Formula & System & Functional & Remark & Axial part b of the tungsten-183 hyperfine interaction (A∥ = a$_{iso}$ + 2b) [MHz] \\
\hline
monoclinic hafnium(IV) oxide & interstitial W atom, charge -1, spin 1/2, about C1 symmetry, nucleus: W with 5 O at 2.11 to 2.28 Å and 2 Hf at 2.55 to 2.58 Å, part of the defect and with the most spin & PBEsol on HSE06 geometries & transition-metal guests' couplings missed their lab check; the orbital term is left out, and may be large; the isotropic part lacks core polarization & -21.6 \\